First-principles data

Task: estimate the r²SCAN result for Mn on Ga's site next to S on N's site in wurtzite GaN (P63mc) (charge 0, Cs symmetry).
Answer: interatomic distance d_S–Ga from the defect S, averaged over 3 adjacent Ga atoms 2.233 Å and net μ_spin 5 Bohr magnetons